DFT results

We ran HSE06 ΔSCF on r2SCAN geometries on an In atom (with a share of the trapped electrons; neighbours O at 2.13, 2.15 and 2.18 Å; nearest metal Ga at 2.95 Å; 4.61 Å from the defect) at interstitial H (charge -1; as a hydroxyl; nearest metals Ga at 2.2 Å, Ga at 2.5 Å, Ga at 2.7 Å, Zn at 2.8 Å and In at 3.0 Å) in InGaZnO4 (amorphous) (remark: not checked against measurements; a learned potential made the glass; metals trap two of the electrons, and in HSE06 such forms are almost never as stable as charge +1; includes a lasting rearrangement of the glass; without the cell's charged background, about 0.2 eV higher per unit of positive charge) and found that its In 3d XPS binding energy shift vs. the mean over In atoms in the defect-free film is -0.37 eV.